{"formula": "a-Al2O3 slab with 7.2 surface OH per nm²", "case": "reaction O-H* + RuO4 → O-RuO3(OH)*, surface cell area 1.11 nm²", "xc": "r²SCAN+rVV10", "remark": "one patch of a glass that a learned potential made; the slab has a lower form", "bond distance of the new Ru-O bond in the final state [Å]": 2.17}
{"formula": "HfO2(-111) (monoclinic, hydroxylated, terminal OH 2.3/nm², bridging OH 2.3/nm²)", "case": "reaction O-H* + Ru(EtCp)2 → O-Ru(EtCp)* + EtCpH (Ru(EtCp)2 = bis(ethylcyclopentadienyl)ruthenium), surface cell area 1.31 nm²", "xc": "r²SCAN+rVV10", "bond distance of the new Ru-O bond in the final state [Å]": 1.86}
{"formula": "low-cristobalite SiO2(101) carrying 4.9 single (non-geminal) silanols per nm²", "case": "reaction O-H* + RuCp2 → O-Ru(C5H5)* + CpH (RuCp2 = bis(cyclopentadienyl)ruthenium), surface cell area 1.63 nm²", "xc": "r²SCAN+rVV10", "bond distance of the new Ru-O bond in the final state [Å]": 1.96}